Computed values

G0W0@ωB97X-D3(BJ)//ωB97X-D3(BJ) predicts that gaseous Zn(Me-amd) (name: (N,N'-dimethylacetamidinato)zinc) (remark: not checked against measurements) has a vertical ionization energy from occupied level 1 (counted from the HOMO, degenerate levels as one) of 6.9 eV, a vertical ionization energy from occupied level 2 (counted from the HOMO, degenerate levels as one) of 7.8 eV, a vertical ionization energy from occupied level 3 (counted from the HOMO, degenerate levels as one) of 10.0 eV, a vertical ionization energy from occupied level 4 (counted from the HOMO, degenerate levels as one) of 10.3 eV, a vertical ionization energy from occupied level 5 (counted from the HOMO, degenerate levels as one) of 10.6 eV and a vertical ionization energy from occupied level 6 (counted from the HOMO, degenerate levels as one) of 11.1 eV.
G0W0@ωB97X-D3(BJ)//ωB97X-D3(BJ) gives gaseous BCl2(acac) (name: (acetylacetonato)dichloroborane) a vertical ionization energy from occupied level 1 (counted from the HOMO, degenerate levels as one) of 10.2 eV, a vertical ionization energy from occupied level 2 (counted from the HOMO, degenerate levels as one) of 10.3 eV, a vertical ionization energy from occupied level 3 (counted from the HOMO, degenerate levels as one) of 10.7 eV, a vertical ionization energy from occupied level 4 (counted from the HOMO, degenerate levels as one) of 11.2 eV, a vertical ionization energy from occupied level 5 (counted from the HOMO, degenerate levels as one) of 12.0 eV and a vertical ionization energy from occupied level 6 (counted from the HOMO, degenerate levels as one) of 12.6 eV.
G0W0@ωB97X-D3(BJ)//ωB97X-D3(BJ) predicts that gaseous CuHF (name: fluorohydridocopper) (remark: not checked against measurements) has a vertical ionization energy from occupied level 1 (counted from the HOMO, degenerate levels as one) of 12.3 eV, a vertical ionization energy from occupied level 2 (counted from the HOMO, degenerate levels as one) of 12.4 eV, a vertical ionization energy from occupied level 3 (counted from the HOMO, degenerate levels as one) of 12.9 eV, a vertical ionization energy from occupied level 4 (counted from the HOMO, degenerate levels as one) of 13.5 eV, a vertical ionization energy from occupied level 5 (counted from the HOMO, degenerate levels as one) of 14.2 eV and a vertical ionization energy from occupied level 6 (counted from the HOMO, degenerate levels as one) of 15.0 eV.
G0W0@ωB97X-D3(BJ)//ωB97X-D3(BJ) gives gaseous ClO2 (name: chlorine dioxide) (remark: not checked against measurements) a vertical ionization energy from occupied level 1 (counted from the HOMO, degenerate levels as one) of 10.7 eV, a vertical ionization energy from occupied level 2 (counted from the HOMO, degenerate levels as one) of 12.5 eV, a vertical ionization energy from occupied level 3 (counted from the HOMO, degenerate levels as one) of 13.0 eV, a vertical ionization energy from occupied level 4 (counted from the HOMO, degenerate levels as one) of 13.4 eV, a vertical ionization energy from occupied level 5 (counted from the HOMO, degenerate levels as one) of 14.3 eV and a vertical ionization energy from occupied level 6 (counted from the HOMO, degenerate levels as one) of 17.4 eV.
G0W0@ωB97X-D3(BJ)//ωB97X-D3(BJ) predicts that gaseous IrH2Cl (name: chlorodihydridoiridium) (remark: not checked against measurements) has a vertical ionization energy from occupied level 1 (counted from the HOMO, degenerate levels as one) of 9.3 eV, a vertical ionization energy from occupied level 2 (counted from the HOMO, degenerate levels as one) of 9.9 eV, a vertical ionization energy from occupied level 3 (counted from the HOMO, degenerate levels as one) of 12.3 eV, a vertical ionization energy from occupied level 4 (counted from the HOMO, degenerate levels as one) of 13.4 eV, a vertical ionization energy from occupied level 5 (counted from the HOMO, degenerate levels as one) of 13.5 eV and a vertical ionization energy from occupied level 6 (counted from the HOMO, degenerate levels as one) of 13.6 eV.
G0W0@ωB97X-D3(BJ)//ωB97X-D3(BJ) gives gaseous InMe3(py) (name: trimethyl(pyridine)indium) a vertical ionization energy from occupied level 1 (counted from the HOMO, degenerate levels as one) of 8.4 eV.
G0W0@ωB97X-D3(BJ)//ωB97X-D3(BJ) gives gaseous CoCp (name: (cyclopentadienyl)cobalt) (remark: not checked against measurements) a vertical ionization energy from occupied level 1 (counted from the HOMO, degenerate levels as one) of 6.6 eV, a vertical ionization energy from occupied level 2 (counted from the HOMO, degenerate levels as one) of 7.3 eV, a vertical ionization energy from occupied level 3 (counted from the HOMO, degenerate levels as one) of 7.7 eV, a vertical ionization energy from occupied level 4 (counted from the HOMO, degenerate levels as one) of 8.2 eV, a vertical ionization energy from occupied level 5 (counted from the HOMO, degenerate levels as one) of 8.6 eV and a vertical ionization energy from occupied level 6 (counted from the HOMO, degenerate levels as one) of 8.8 eV.
G0W0@ωB97X-D3(BJ)//ωB97X-D3(BJ) predicts that gaseous Mo(MeCp)(NO) (name: (methylcyclopentadienyl)(nitrosyl)molybdenum) (remark: not checked against measurements; a ground state's spin is unsure) has a vertical ionization energy from occupied level 1 (counted from the HOMO, degenerate levels as one) of 6.5 eV, a vertical ionization energy from occupied level 2 (counted from the HOMO, degenerate levels as one) of 7.3 eV, a vertical ionization energy from occupied level 3 (counted from the HOMO, degenerate levels as one) of 7.6 eV, a vertical ionization energy from occupied level 4 (counted from the HOMO, degenerate levels as one) of 7.7 eV, a vertical ionization energy from occupied level 5 (counted from the HOMO, degenerate levels as one) of 7.9 eV and a vertical ionization energy from occupied level 6 (counted from the HOMO, degenerate levels as one) of 9.2 eV.
G0W0@ωB97X-D3(BJ)//ωB97X-D3(BJ) predicts that gaseous Hf(OMe)4(NMe3) (name: tetramethoxo(trimethylamine)hafnium) (remark: not checked against measurements) has a vertical ionization energy from occupied level 1 (counted from the HOMO, degenerate levels as one) of 9.5 eV, a vertical ionization energy from occupied level 2 (counted from the HOMO, degenerate levels as one) of 10.0 eV, a vertical ionization energy from occupied level 3 (counted from the HOMO, degenerate levels as one) of 10.2 eV, a vertical ionization energy from occupied level 4 (counted from the HOMO, degenerate levels as one) of 10.4 eV, a vertical ionization energy from occupied level 5 (counted from the HOMO, degenerate levels as one) of 10.6 eV and a vertical ionization energy from occupied level 6 (counted from the HOMO, degenerate levels as one) of 13.1 eV.
G0W0@ωB97X-D3(BJ)//ωB97X-D3(BJ) gives gaseous VCl3(NCO) (name: trichloro(isocyanato)vanadium) (remark: not checked against measurements) a vertical ionization energy from occupied level 1 (counted from the HOMO, degenerate levels as one) of 9.9 eV, a vertical ionization energy from occupied level 2 (counted from the HOMO, degenerate levels as one) of 11.6 eV, a vertical ionization energy from occupied level 3 (counted from the HOMO, degenerate levels as one) of 11.8 eV, a vertical ionization energy from occupied level 4 (counted from the HOMO, degenerate levels as one) of 11.8 eV, a vertical ionization energy from occupied level 5 (counted from the HOMO, degenerate levels as one) of 12.7 eV and a vertical ionization energy from occupied level 6 (counted from the HOMO, degenerate levels as one) of 12.7 eV.
G0W0@ωB97X-D3(BJ)//ωB97X-D3(BJ) predicts that gaseous Sr(OH)2 (name: dihydroxostrontium) has a vertical ionization energy from occupied level 1 (counted from the HOMO, degenerate levels as one) of 9.4 eV.
G0W0@ωB97X-D3(BJ)//ωB97X-D3(BJ) predicts that gaseous MoO2Cl(NEtMe) (name: chloro(ethylmethylamido)dioxomolybdenum) (remark: not checked against measurements) has a vertical ionization energy from occupied level 1 (counted from the HOMO, degenerate levels as one) of 9.8 eV, a vertical ionization energy from occupied level 2 (counted from the HOMO, degenerate levels as one) of 11.2 eV, a vertical ionization energy from occupied level 3 (counted from the HOMO, degenerate levels as one) of 11.6 eV, a vertical ionization energy from occupied level 4 (counted from the HOMO, degenerate levels as one) of 11.8 eV, a vertical ionization energy from occupied level 5 (counted from the HOMO, degenerate levels as one) of 12.7 eV and a vertical ionization energy from occupied level 6 (counted from the HOMO, degenerate levels as one) of 13.3 eV.
G0W0@ωB97X-D3(BJ)//ωB97X-D3(BJ) gives gaseous NbCl5(NH3) (name: amminepentachloroniobium) (remark: not checked against measurements) a vertical ionization energy from occupied level 1 (counted from the HOMO, degenerate levels as one) of 10.7 eV, a vertical ionization energy from occupied level 2 (counted from the HOMO, degenerate levels as one) of 11.4 eV, a vertical ionization energy from occupied level 3 (counted from the HOMO, degenerate levels as one) of 11.6 eV, a vertical ionization energy from occupied level 4 (counted from the HOMO, degenerate levels as one) of 12.6 eV, a vertical ionization energy from occupied level 5 (counted from the HOMO, degenerate levels as one) of 13.2 eV and a vertical ionization energy from occupied level 6 (counted from the HOMO, degenerate levels as one) of 13.3 eV.
G0W0@ωB97X-D3(BJ)//ωB97X-D3(BJ) gives gaseous CoCp(PF3) (name: (cyclopentadienyl)(trifluorophosphine)cobalt) (remark: not checked against measurements) a vertical ionization energy from occupied level 1 (counted from the HOMO, degenerate levels as one) of 7.8 eV, a vertical ionization energy from occupied level 2 (counted from the HOMO, degenerate levels as one) of 7.8 eV, a vertical ionization energy from occupied level 3 (counted from the HOMO, degenerate levels as one) of 8.0 eV, a vertical ionization energy from occupied level 4 (counted from the HOMO, degenerate levels as one) of 8.1 eV, a vertical ionization energy from occupied level 5 (counted from the HOMO, degenerate levels as one) of 8.7 eV and a vertical ionization energy from occupied level 6 (counted from the HOMO, degenerate levels as one) of 8.7 eV.
G0W0@ωB97X-D3(BJ)//ωB97X-D3(BJ) gives gaseous IrCp(PMe3) (name: (cyclopentadienyl)(trimethylphosphine)iridium) (remark: not checked against measurements) a vertical ionization energy from occupied level 1 (counted from the HOMO, degenerate levels as one) of 6.1 eV, a vertical ionization energy from occupied level 2 (counted from the HOMO, degenerate levels as one) of 6.2 eV, a vertical ionization energy from occupied level 3 (counted from the HOMO, degenerate levels as one) of 6.8 eV, a vertical ionization energy from occupied level 4 (counted from the HOMO, degenerate levels as one) of 7.0 eV, a vertical ionization energy from occupied level 5 (counted from the HOMO, degenerate levels as one) of 7.5 eV and a vertical ionization energy from occupied level 6 (counted from the HOMO, degenerate levels as one) of 7.8 eV.
G0W0@ωB97X-D3(BJ)//ωB97X-D3(BJ) predicts that gaseous BCl2(iPr-amd) (name: dichloro(N,N'-diisopropylacetamidinato)borane) has a vertical ionization energy from occupied level 1 (counted from the HOMO, degenerate levels as one) of 8.6 eV, a vertical ionization energy from occupied level 2 (counted from the HOMO, degenerate levels as one) of 10.2 eV, a vertical ionization energy from occupied level 3 (counted from the HOMO, degenerate levels as one) of 10.5 eV, a vertical ionization energy from occupied level 4 (counted from the HOMO, degenerate levels as one) of 10.7 eV, a vertical ionization energy from occupied level 5 (counted from the HOMO, degenerate levels as one) of 10.8 eV and a vertical ionization energy from occupied level 6 (counted from the HOMO, degenerate levels as one) of 11.5 eV.
G0W0@ωB97X-D3(BJ)//ωB97X-D3(BJ) gives gaseous Zr(SiCl3)Cl3 (name: trichloro(trichlorosilyl)zirconium) (remark: not checked against measurements) a vertical ionization energy from occupied level 1 (counted from the HOMO, degenerate levels as one) of 9.9 eV, a vertical ionization energy from occupied level 2 (counted from the HOMO, degenerate levels as one) of 11.7 eV, a vertical ionization energy from occupied level 3 (counted from the HOMO, degenerate levels as one) of 12.1 eV, a vertical ionization energy from occupied level 4 (counted from the HOMO, degenerate levels as one) of 12.4 eV, a vertical ionization energy from occupied level 5 (counted from the HOMO, degenerate levels as one) of 12.7 eV and a vertical ionization energy from occupied level 6 (counted from the HOMO, degenerate levels as one) of 13.1 eV.
G0W0@ωB97X-D3(BJ)//ωB97X-D3(BJ) gives gaseous SnF4(NCMe) (name: (acetonitrile)tetrafluorotin) a vertical ionization energy from occupied level 1 (counted from the HOMO, degenerate levels as one) of 14.0 eV.
G0W0@ωB97X-D3(BJ)//ωB97X-D3(BJ) gives gaseous Ge2 (name: digermanium) (remark: not checked against measurements) a vertical ionization energy from occupied level 1 (counted from the HOMO, degenerate levels as one) of 7.5 eV, a vertical ionization energy from occupied level 2 (counted from the HOMO, degenerate levels as one) of 8.0 eV, a vertical ionization energy from occupied level 3 (counted from the HOMO, degenerate levels as one) of 8.3 eV, a vertical ionization energy from occupied level 4 (counted from the HOMO, degenerate levels as one) of 12.5 eV, a vertical ionization energy from occupied level 5 (counted from the HOMO, degenerate levels as one) of 13.4 eV and a vertical ionization energy from occupied level 6 (counted from the HOMO, degenerate levels as one) of 16.3 eV.
G0W0@ωB97X-D3(BJ)//ωB97X-D3(BJ) predicts that gaseous MgPh2 (name: diphenylmagnesium) has a vertical ionization energy from occupied level 1 (counted from the HOMO, degenerate levels as one) of 8.9 eV.
G0W0@ωB97X-D3(BJ)//ωB97X-D3(BJ) gives gaseous SiMe(OMe)3 (name: trimethoxy(methyl)silane) a vertical ionization energy from occupied level 1 (counted from the HOMO, degenerate levels as one) of 10.7 eV, a vertical ionization energy from occupied level 2 (counted from the HOMO, degenerate levels as one) of 10.9 eV, a vertical ionization energy from occupied level 3 (counted from the HOMO, degenerate levels as one) of 11.5 eV, a vertical ionization energy from occupied level 4 (counted from the HOMO, degenerate levels as one) of 11.7 eV, a vertical ionization energy from occupied level 5 (counted from the HOMO, degenerate levels as one) of 12.3 eV and a vertical ionization energy from occupied level 6 (counted from the HOMO, degenerate levels as one) of 13.0 eV.
G0W0@ωB97X-D3(BJ)//ωB97X-D3(BJ) predicts that gaseous CuH(vtms) (name: hydrido(vinyltrimethylsilane)copper) (remark: not checked against measurements) has a vertical ionization energy from occupied level 1 (counted from the HOMO, degenerate levels as one) of 8.3 eV, a vertical ionization energy from occupied level 2 (counted from the HOMO, degenerate levels as one) of 9.5 eV, a vertical ionization energy from occupied level 3 (counted from the HOMO, degenerate levels as one) of 9.5 eV, a vertical ionization energy from occupied level 4 (counted from the HOMO, degenerate levels as one) of 9.6 eV, a vertical ionization energy from occupied level 5 (counted from the HOMO, degenerate levels as one) of 9.8 eV and a vertical ionization energy from occupied level 6 (counted from the HOMO, degenerate levels as one) of 11.2 eV.
G0W0@ωB97X-D3(BJ)//ωB97X-D3(BJ) gives gaseous Rh(NH2)(chd) (name: amido(1,3-cyclohexadiene)rhodium) (remark: not checked against measurements) a vertical ionization energy from occupied level 1 (counted from the HOMO, degenerate levels as one) of 7.6 eV, a vertical ionization energy from occupied level 2 (counted from the HOMO, degenerate levels as one) of 7.9 eV, a vertical ionization energy from occupied level 3 (counted from the HOMO, degenerate levels as one) of 8.2 eV, a vertical ionization energy from occupied level 4 (counted from the HOMO, degenerate levels as one) of 8.5 eV, a vertical ionization energy from occupied level 5 (counted from the HOMO, degenerate levels as one) of 9.3 eV and a vertical ionization energy from occupied level 6 (counted from the HOMO, degenerate levels as one) of 10.1 eV.
G0W0@ωB97X-D3(BJ)//ωB97X-D3(BJ) predicts that gaseous BH(NHMe)2 (name: bis(methylamino)borane) has a vertical ionization energy from occupied level 1 (counted from the HOMO, degenerate levels as one) of 8.7 eV, a vertical ionization energy from occupied level 2 (counted from the HOMO, degenerate levels as one) of 10.6 eV, a vertical ionization energy from occupied level 3 (counted from the HOMO, degenerate levels as one) of 12.2 eV, a vertical ionization energy from occupied level 4 (counted from the HOMO, degenerate levels as one) of 13.0 eV, a vertical ionization energy from occupied level 5 (counted from the HOMO, degenerate levels as one) of 13.8 eV and a vertical ionization energy from occupied level 6 (counted from the HOMO, degenerate levels as one) of 14.6 eV.